Simulation summary

r2SCAN+rVV10 on r2SCAN geometries run on α-Al2O3(0001) fluorinated with 15.3 bridging F per nm², recoil ejection of F from the surface, F on top of the slab, bound to the surface by 2 F-Al bonds, kicked 50° off the outward normal along a random unobstructed azimuth, 1.37 nm² lateral cell, 0 K (remark: not checked against measurements) finished: frozen-geometry removal energy E_rem of neutral F = 7.93 eV
RPBE on r2SCAN geometries run on Si(100)-(2×1), with one OH and one H on each dimer, and every OH on the same side of the row, recoil ejection of H from the surface, kick along the outward normal to the H atom, which has 1 H-Si bond to the surface and lies 0.64 Å below the highest atom, 1.18 nm² cell at 0 K (remark: the same calculation in r2SCAN missed its lab check on differences between elements' cohesive energies) finished: frozen-geometry removal energy E_rem of neutral H = 3.33 eV
PBEsol on r2SCAN geometries run on ZrN(100) surface without adsorbates, recoil ejection of Zr from the surface, Zr recoil perpendicular to and away from the surface, site 0.14 Å below the outermost atom, 5 Zr–N surface bonds, cell area 0.84 nm², 0 K (remark: not checked against measurements; the free atom's calculated spin isn't the real one's) finished: frozen-geometry removal energy E_rem of neutral Zr = 11.31 eV
RPBE on r2SCAN geometries run on 4H-polytype SiC(0001) with a full layer of H, one on each top Si atom, recoil ejection of C from the surface, C recoil at polar 50° from the outward normal, random open azimuth, C 2.10 Å below the topmost atom with 4 bonds to surface Si atoms, 0.98 nm² slab cell, 0 K (remark: not checked against measurements) finished: frozen-geometry removal energy E_rem of neutral C = 12.40 eV
RPBE on r2SCAN geometries run on rearranged form of amorphous HfO2 with F, then modified (O replaced by 2 F: 1.7 per nm²), recoil ejection of HfF from the surface, outward-normal kick to the whole HfF group, 5 Hf-O and 2 Hf-F bonds to the surface, Hf 3.35 Å below the highest atom, 1.19 nm² cell, 0 K (remark: not checked against measurements; a learned potential made the glass) finished: energy required to fully detach neutral HfF without re-optimisation of either fragment = 17.86 eV
r2SCAN+rVV10 on r2SCAN geometries run on H-covered Ge(111) with one H adsorbed on each first-layer Ge atom, recoil ejection of Ge from the surface, out-of-plane outward kick to Ge, surface bonds 4 Ge-Ge, 2.34 Å below the highest atom, 1.25 nm² cell, T 0 K (remark: the same calculation in r2SCAN missed its lab check on differences between elements' cohesive energies) finished: frozen-geometry removal energy E_rem of neutral Ge = 7.90 eV
PBEsol on r2SCAN geometries run on initially bare TiN(100), then modified (N replaced by O: 8.4 per nm²), recoil ejection of TiO3 from the surface, kick along the outward normal to the group TiO3 as a whole with ligands that it shared with its neighbours, which has 2 Ti-N and 12 O-Ti bonds to the surface and whose Ti lies 0.36 Å below the highest atom, 0.71 nm² cell at 0 K (remark: not checked against measurements) finished: energy required to fully detach neutral TiO3 without re-optimisation of either fragment = 21.55 eV
r²SCAN run on F-modified Mo(100) (7.6 F nm⁻² added to the bare surface), recoil ejection of MoF from the surface, kick along the outward normal to the group MoF as a whole with ligands that it shared with its neighbours, which has 8 Mo-Mo and 1 F-Mo bonds to the surface and whose Mo lies 1.60 Å below the highest atom, 0.79 nm² cell at 0 K (remark: this method missed its lab check on differences between elements' cohesive energies) finished: energy required to fully detach neutral MoF without re-optimisation of either fragment = 7.02 eV
HSE06 on r2SCAN geometries run on amorphous SiO2 functionalized with 2.1 trimethylsilyloxy and 2.1 OH groups per nm², recoil ejection of Si(CH3)3 from the surface, whole Si(CH3)3 group kicked along the outward surface normal, 1 Si–O bond to the surface, group's Si atom 2.09 Å below the topmost atom, 1.45 nm² cell, 0 K (remark: not checked against measurements; a learned potential made the glass) finished: energy required to fully detach neutral Si(CH3)3 without re-optimisation of either fragment = 5.91 eV
r²SCAN run on AlN(10-10) with every top-layer Al capped by one OH group and every top-layer N capped by one H, recoil ejection of NH from the surface, whole NH group kicked along the outward surface normal, 3 N–Al bonds to the surface, group's N atom 2.25 Å below the topmost atom, 0.93 nm² cell, 0 K (remark: not checked against measurements) finished: energy required to fully detach neutral NH without re-optimisation of either fragment = 7.98 eV
PBEsol on r2SCAN geometries run on initially bare Al(111), then modified (added Cl: 14.5 per nm²), recoil ejection of AlCl from the surface, kick along the outward normal to the group fragment of 1 Al and 1 Cl as a whole with ligands that it shared with its neighbours, which has 8 Al-Al and 1 Cl-Al bonds to the surface and whose Al lies 5.68 Å below the highest atom, 0.83 nm² cell at 0 K (remark: the same calculation in r2SCAN missed its lab check on differences between elements' cohesive energies) finished: frozen-atom removal energy (to take neutral fragment of 1 Al and 1 Cl far away with every atom frozen) = 4.92 eV
PBEsol on r2SCAN geometries run on Si0.5Ge0.5(100)-(2 × 1) with singly H-capped dimer atoms and 6.5 × 10¹⁴ cm⁻² of added O, recoil ejection of SiH from the surface, whole SiH group kicked along the outward surface normal, 3 Si–O bonds to the surface, group's Si atom 1.21 Å below the topmost atom, 1.22 nm² cell, 0 K (remark: not checked against measurements) finished: energy required to fully detach neutral SiH without re-optimisation of either fragment = 14.08 eV